DFT results

| Crystal | Space group | Method | Remark | Result |
|---|---|---|---|---|
| Mg3HgSSe3 | Amm2 | LAK | - | hole mass (harmonic mean over directions) 0.487 m_e |
| CaInO$_6$I | P312 | DFT-r2SCAN | - | hole mass (harmonic mean over directions) 4.292 m_e |
| MgPb$_3$Sn$_2$Te$_6$ | C2/m | DFT-PBEsol | - | hole mass (harmonic mean over directions) 0.129 m_e; shear modulus (Hill average) 26.61 GPa; Young's modulus (Hill average) 66.95 GPa; Poisson's ratio (Hill average) 0.258; longitudinal speed of sound in a polycrystal 3.350 km/s |
| strontium metasilicate | P2$_1$2$_1$2$_1$ | TASK | doubtful | hole mass (harmonic mean over directions) 4.605 m_e |
| SrLiAs | P$\bar{6}$m2 | DFT-r2SCAN | - | hole mass (harmonic mean over directions) 0.536 m_e |
| Rb2CdThSe4 | P2/m | r2SCAN+D3(BJ)+SOC | - | hole mass (harmonic mean over directions) 0.698 m_e |
| GeSiS$_2$Se$_2$ | C2 | DFT-PBEsol | - | hole mass (harmonic mean over directions) 1.056 m_e; shear modulus (Hill average) 14.82 GPa; Young's modulus (Hill average) 36.30 GPa; Poisson's ratio (Hill average) 0.224; longitudinal speed of sound in a polycrystal 3.377 km/s |
| Cd2HgS2Te | Imm2 | revTPSS | doubtful: the gap is so narrow that the bands may be inverted | hole mass (harmonic mean over directions) 0.096 m_e |